We ran optPBE-vdW on PdNb$_{3}$ in No. 223 and found that its B$_{0}$ is 184 GPa. We ran PBEsol on ScTaO4 in Cmmm and found that its B$_{0}$ is 203 GPa. When Ag$_{2}$TeI$_{6}$ in No. 162 is calculated with MACE-MPA-0+D3(BJ) (machine-learned potential), the B$_{0}$ is 14 GPa. When SnGe$_{8}$Si$_{3}$ in No. 25 is calculated with GFN1-xTB (tight binding), the B$_{0}$ is 72 GPa. We ran HSE06 on MoTiN in No. 74 and found that its B$_{0}$ is 255 GPa. We ran PBEsol on MnCoPtNi in Pmmm and found that its B$_{0}$ is 229 GPa. When BiInRb$_{2}$Br$_{4}$Cl$_{2}$ in No. 1 is calculated with PBEsol, the B$_{0}$ is 15 GPa. When Al$_{2}$GaInSb$_{4}$ in No. 8 is calculated with HSE06, the B$_{0}$ is 52 GPa. When InAl3N3Sb in Pm is calculated with PBEsol, the B$_{0}$ is 71 GPa. When RbInS2 in R-3m is calculated with PBEsol, the B$_{0}$ is 48 GPa. When MoV$_{3}$ in No. 225 is calculated with r2SCAN, the B$_{0}$ is 213 GPa. When Mo$_{2}$Ta in No. 63 is calculated with PBEsol, the B$_{0}$ is 257 GPa. We ran r2SCAN on ZnAl3 in I4/mmm and found that its B$_{0}$ is 90 GPa. We ran HSE06 on GaAlIr$_{4}$Sr$_{4}$Si$_{2}$ in No. 107 and found that its B$_{0}$ is 44 GPa. We ran PET-OMat-S (machine-learned potential) on AgIrLa$_{2}$ in No. 160 and found that its B$_{0}$ is 46 GPa. When Ge$_{2}$Si$_{3}$C$_{2}$ in No. 160 is calculated with PBEsol, the B$_{0}$ is 110 GPa. When VTiZr$_{4}$N$_{6}$ in No. 156 is calculated with SevenNet-0 (machine-learned potential), the B$_{0}$ is 255 GPa. When ZnLa$_{2}$Si in No. 225 is calculated with MACE-MPA-0 (machine-learned potential), the B$_{0}$ is 53 GPa. We ran HSE06 on TiAgAl3 in P3m1 and found that its B$_{0}$ is 92 GPa. When HfPb$_{6}$O$_{8}$ in No. 225 is calculated with SevenNet-0 (machine-learned potential), the B$_{0}$ is 80 GPa. When ZrCuAg in P4/nmm is calculated with MACE-MPA-0 (machine-learned potential) (remark: doubtful: it relaxed to a cell whose proportions differ from the given one's by over 8%), the B$_{0}$ is 91 GPa. When AgCuLa$_{2}$Cd$_{2}$P$_{4}$ in No. 8 is calculated with MACE-MPA-0 (machine-learned potential), the B$_{0}$ is 76 GPa. When AlGaS$_{2}$Se in No. 8 is calculated with LDA, the B$_{0}$ is 39 GPa. We ran SevenNet-l3i5 (machine-learned potential) on Ag$_{7}$Ni in No. 225 and found that its B$_{0}$ is 113 GPa.